Computed values

r2SCAN meta-GGA gives a (116)-oriented surface of ordered Ta0.5Nb0.5Ni3 [P4/mmm, #123] (NSP calculation) a work function φ of 4.3 eV.
r2SCAN meta-GGA gives a (01-12)-oriented surface of chromium nickel antimonide CrNiSb2 [P-3m1, #164] a work function φ of 4.5 eV.
r2SCAN meta-GGA gives a (01-12)-oriented surface of Y2InBi3 intermetallic [P-3m1, #164] a work function φ of 4.2 eV.
DFT-LDA predicts that the (100) surface of LuPtSn [F-43m] has a work function φ of 4.5 eV.